With r²SCAN+rVV10, we obtain for Au5Ge2As3 in P21 a volume of 21 Å³ per atom.